First-principles data

- isolated slab with 8 metal-atom layers built from bulk P21/c HfO2 in the (-101) orientation, each face with 1 extra O in peroxide form per 35 Å² surface cell: PBEsol on r2SCAN+rVV10 geometries (remark: not checked against measurements) surface formation energy (mean of both faces, relative to the crystal and free O2 at 0 K) 1.5 J/m², E_form from bulk monoclinic P21/c and free molecular O2 at 0 K 402.3 meV per cation, adsorption energy per O atom as peroxide, relative to the bare film and O2 (negative if favorable) -0.019 eV, absolute difference in E_vac between the top and bottom surfaces 0.00 eV
- a free-standing (101) film of 5 cation layers cut from tetragonal (P42/nmc) ZrO2, indexed on a 3.6 × 3.6 × 5.2 Å cell, with 3 NH3 taken up on each face per 45 Å² cell: LDA on r2SCAN+rVV10 geometries (remark: not checked against measurements; it may have no barrier to the lower form; only metastable) surface formation energy (mean of both faces, relative to the crystal and free NH3 at 0 K) 0.2 J/m², E_form from bulk monoclinic P21/c and free molecular NH3 at 0 K 98.5 meV per cation, ΔE_ads per NH3 vs. the bare slab (exothermic if negative) -1.189 eV